isolated slab with 6 metal-atom layers built from bulk antipolar Pbca Hf$_{0.5}$Zr$_{0.5}$O$_{2}$ in the (010) orientation, layered order with alternate Hf and Zr planes, 10.0 × 5.2 × 5.1 Å reference cell for indices, +3% biaxial lattice strain, no surface passivation
functional: one-shot HSE06 on r2SCAN+rVV10 orbitals and geometries
remark: this method missed its lab check; it may have no barrier to the lower form; only metastable; the k-mesh can miss a band edge
bulk-referenced IP of the surface with the higher vacuum energy: 9.40 eV
bulk-referenced ionization potential on the side with the lower vacuum level: 8.99 eV

unsupported (111) nanosheet comprising 3 cationic layers of c-HfO$_{2}$ (Fm-3m), adsorbate-free, no symmetry breaking allowed
functional: HSE06 on r2SCAN+rVV10 geometries
remark: this method missed its lab check; keeps its phase only while its symmetry is held; the k-mesh can miss a band edge
ionisation energy from the bulk band edge (mean of both faces): 7.80 eV

freestanding (010)-oriented nonpolar Pbcn ZrO$_{2}$ thin film with a thickness of 6 cation layers, indices based on a 5.0 × 5.6 × 5.2 Å unit cell, bare surfaces
functional: one-shot HSE06 on r2SCAN+rVV10 orbitals and geometries
remark: not checked against measurements; the Pbcn crystal isn't quite a minimum; the film left that phase as it relaxed, and what it became depends on the search; the k-mesh can miss a band edge
energy from the valence band maximum to the vacuum level (average of both surfaces): 8.32 eV
average electron affinity (EA) of the top and bottom surfaces: 3.23 eV
calculated energy band gap (counting any surface states): 5.09 eV

free-standing (100)-cut membrane of rutile-structured SnO$_{2}$ (P42/mnm) comprising 5 cationic layers, pristine surface
functional: r2SCAN+rVV10
remark: not checked against measurements; the k-mesh can miss a band edge
energy from the valence band maximum to the vacuum level (average of both surfaces): 8.41 eV
average electron affinity (EA) of the top and bottom surfaces: 6.29 eV
calculated energy band gap (counting any surface states): 2.12 eV

unsupported (101) thin film of I41/amd anatase TiO$_{2}$ with a thickness of 4 metal-atom layers, equilibrium in-plane lattice, per-area values based on the as-cut area, adsorbate-free
functional: HSE06 on r2SCAN+rVV10 geometries
remark: this method missed its lab check; the k-mesh can miss a band edge
ionisation energy from the bulk band edge (mean of both faces): 8.42 eV

unsupported w-ZnO(0001) film (P6_3mc, 2 cation layers), 2×2 in-plane supercell, A = 36 Å², 2 OH⁻ added to the positive termination and an equal number of H⁺ to the negative one
functional: HSE06 on r2SCAN+rVV10 geometries
remark: this method missed its lab check; sensitive to the arrangement of H; the k-mesh can miss a band edge
ionisation energy from the bulk band edge (polarisation's positive face): 5.03 eV
IP (bulk VBM, P⁻ surface): 6.12 eV

a free-standing (-201) film of 6 cation layers cut from β (C2/m) Ga2O3, indexed on a 12.2 × 3.0 × 5.8 Å cell, 2×1 cell, with 1 H2O taken up on each face per 45 Å² cell
functional: one-shot HSE06 on r2SCAN+rVV10 orbitals and geometries
remark: this method missed its lab check; sensitive to the arrangement of H; the k-mesh can miss a band edge
ionisation energy from the bulk band edge (mean of both faces): 8.64 eV